formula & system & theory & remark & molecular adsorption energy (negative if bound) [eV] \\
\hline
clean Mo(110) surface & MoCl5 adsorbed on a full inhibitor layer of pyridine (bound by pyridine → C5H4N* + ½ H2; 4.6 per nm²), less one molecule per cell,, 1.54 nm² periodic slab model & optB88-vdW//r2SCAN+rVV10 & not checked against measurements; the adsorbed precursor is ionized, so this holds only at about one per cell & -2.30 \\
clean W(110) surface & dichlorobis(cyclopentadienyl)hafnium adsorbed on a full inhibitor layer of aniline (bound by aniline → C6H6N* + ½ H2; 2.0 per nm²), 1.48 nm² periodic slab model & optB88-vdW//r2SCAN+rVV10 & not checked against measurements & -1.09 \\
clean Ru(0001) surface & (ethylcyclopentadienyl)(pyrrolyl)ruthenium adsorbed on a full inhibitor layer of bis(dimethylamino)dimethylsilane (bound by SiMe2(NMe2)2 → SiC6H17N2* + ½ H2; 1.9 per nm²), 1.57 nm² periodic slab model & rev-vdW-DF2//r2SCAN+rVV10 & not checked against measurements; it binds more strongly between the inhibitors & -0.64 \\
bare TiN(100) surface & tricarbonyl(cycloheptatriene)molybdenum adsorbed on a full inhibitor layer of butanal (bound by butanal → C4H7O* + ½ H2; 5.6 per nm²), 1.78 nm² periodic slab model & optB88-vdW//r2SCAN+rVV10 & not checked against measurements; its electronic state is in doubt & -0.85 \\